Within HSE06, AlNbO4 (Cmmm) (remark: doubtful: it includes the strain energy of another functional's geometry) is found to have a heat of formation of -2.9 eV per atom.
CuAg2SnSe4 (I-4) was studied in PET-OMat-S (machine-learned potential), where its heat of formation equals -0.2 eV per atom.
Cu₂VMoGe₄ (P4mm) was studied in HSE06 (remark: doubtful: it includes the strain energy of another functional's geometry), where its heat of formation equals -0.1 eV per atom.
Within r²SCAN+D4, Al₃P₂Bi (P4̄m2) is found to have a heat of formation of -0.4 eV per atom.